{"compound": "reaction MoCp(CO)2(NO)(g) → Mo(s) + 3/2 C2H2(g) + HCN(g) + 3 CO(g) + 1/2 H2(g)", "method": "ωB97M-V with measured sublimation enthalpies", "remark": "this method missed its lab check", "298 K reaction enthalpy [eV]": 3.17}